{"formula": "crystalline Pd3Mo/Al2O3", "xc": "r2SCAN with HSE06 band edges", "remark": "a learned potential made the glass; doubtful", "hole Schottky barrier [eV]": 3.719}
{"formula": "RuSc/HfSiO4", "xc": "r2SCAN with HSE06 band edges", "remark": "a learned potential made the glass; doubtful", "hole Schottky barrier [eV]": 4.828}
{"formula": "V3Ir on amorphous HfO2", "xc": "r2SCAN with HSE06 band edges", "remark": "a learned potential made the glass; doubtful", "hole Schottky barrier [eV]": 3.927}
{"formula": "largely disordered Sc3Ir on amorphous Al2O3 with 4.5 O/nm² between them", "xc": "r2SCAN with HSE06 band edges", "remark": "a learned potential made the glass; doubtful", "hole Schottky barrier [eV]": 5.174}
{"formula": "crystalline Nb3Pt/ZrO2, with 2 O/nm² at the interface", "xc": "r2SCAN with HSE06 band edges", "remark": "a learned potential made the glass; doubtful", "hole Schottky barrier [eV]": 4.031}
{"formula": "Ru3Mg/ZrO2", "xc": "r2SCAN with HSE06 band edges", "remark": "a learned potential made the glass; doubtful", "hole Schottky barrier [eV]": 4.087}
{"formula": "largely disordered CaIr on amorphous HfSiO4", "xc": "r2SCAN with HSE06 band edges", "remark": "a learned potential made the glass; doubtful", "hole Schottky barrier [eV]": 5.021}
{"formula": "largely disordered Al/ZrO2, with 4.5 O/nm² at the interface", "xc": "r2SCAN with HSE06 band edges", "remark": "a learned potential made the glass; doubtful", "hole Schottky barrier [eV]": 4.266}
{"formula": "GaN with a Mg0.7Si0.3O0.95N0.24 overlayer", "xc": "r2SCAN with hybrid band edges", "remark": "a learned potential made the glass", "valence-band offset ΔEv (barrier for holes) [eV]": 0.309}
{"formula": "crystalline CrNb on amorphous Al2O3 with 7 O/nm² between them", "xc": "r2SCAN with HSE06 band edges", "remark": "a learned potential made the glass; doubtful", "hole Schottky barrier [eV]": 4.046}
{"formula": "largely disordered AlNi/ZrO2, with 7 O/nm² at the interface", "xc": "r2SCAN with HSE06 band edges", "remark": "a learned potential made the glass; doubtful", "hole Schottky barrier [eV]": 4.014}
{"formula": "Pd3Zr/ZrO2", "xc": "r2SCAN with HSE06 band edges", "remark": "a learned potential made the glass; doubtful", "hole Schottky barrier [eV]": 3.715}
{"formula": "amorphous Al1O1.09N0.27 on GaN", "xc": "r2SCAN with hybrid band edges", "remark": "a learned potential made the glass", "valence-band offset ΔEv (barrier for holes) [eV]": 0.592}
{"formula": "MnV/HfO2", "xc": "r2SCAN with HSE06 band edges", "remark": "a learned potential made the glass; doubtful", "hole Schottky barrier [eV]": 4.03}
{"formula": "crystalline HfTiC2 on amorphous HfO2 with 7 O/nm² between them", "xc": "r2SCAN with HSE06 band edges", "remark": "a learned potential made the glass; doubtful", "hole Schottky barrier [eV]": 4.141}
{"formula": "crystalline Zr/ZrO2, with 4.5 O/nm² at the interface", "xc": "r2SCAN with HSE06 band edges", "remark": "a learned potential made the glass; doubtful", "hole Schottky barrier [eV]": 4.287}
{"formula": "AlRu/ZrO2", "xc": "r2SCAN with HSE06 band edges", "remark": "a learned potential made the glass; doubtful", "hole Schottky barrier [eV]": 3.987}
{"formula": "crystalline W3MoN4/ZrO2", "xc": "r2SCAN with HSE06 band edges", "remark": "a learned potential made the glass; doubtful", "hole Schottky barrier [eV]": 4.112}
{"formula": "Bi2Se3 monolayer/Y(0001)", "xc": "r2SCAN+rVV10 with HSE06 band edges", "remark": "the sheet didn't stay whole; this method failed a lab check: a barrier's change between two contacts, against spectra", "hole Schottky barrier [eV]": 1.645}
{"formula": "Ru3W/HfSiO4", "xc": "r2SCAN with HSE06 band edges", "remark": "a learned potential made the glass; doubtful", "hole Schottky barrier [eV]": 4.232}
{"formula": "crystalline Re/HfSiO4, with 7 O/nm² at the interface", "xc": "r2SCAN with HSE06 band edges", "remark": "a learned potential made the glass; doubtful", "hole Schottky barrier [eV]": 3.883}
{"formula": "NiRu/SiO2", "xc": "r2SCAN with HSE06 band edges", "remark": "a learned potential made the glass; doubtful", "hole Schottky barrier [eV]": 4.986}
{"formula": "crystalline NiRu on amorphous HfO2 with 7 O/nm² between them", "xc": "r2SCAN with HSE06 band edges", "remark": "a learned potential made the glass; doubtful", "hole Schottky barrier [eV]": 2.431}
{"formula": "crystalline TiN/ZrO2", "xc": "r2SCAN with HSE06 band edges", "remark": "a learned potential made the glass; doubtful", "hole Schottky barrier [eV]": 4.362}